According to PET-OMat-S (machine-learned potential), the (001) surface of ScTaGa in P4/nmm (14.9 Å film) has a γ$_{surf}$ of 0.8 J m-2.
According to HSE06, Zn$_{4}$Ag (1 1 0) in No. 87 (film thickness 13.0 Å) (remark: doubtful: it includes the strain energy of another functional's geometry) has a γ$_{surf}$ of 1.0 J m-2.